Calculated properties

R-3m Bi2Te3(0001) on Pm-3m LaAlO3(110) / r2SCAN+rVV10 with HSE06 band edges / valence offset (film less substrate): 2.16 eV / conduction offset (film less substrate): -2.62 eV